{"compound": "hexagonal lanthana", "space_group": "P-3m1", "system": "complex of an interstitial hydrogen atom and aluminum at the lanthanum position (H_i–Al_La), charge 0, spin 1/2, about C1 symmetry, nucleus: La with 7 O at 2.41 to 2.99 Å, 3.8 Å from the atom with the most spin", "method": "r²SCAN on HSE06 geometries", "remark": "this charge is never the stable one; the cell is far too small for this state; the isotropic part lacks core polarization", "¹³⁹La Fermi contact hyperfine coupling [MHz]": 35.8, "b(¹³⁹La) (A∥ = a_iso + 2b) [MHz]": 9.57}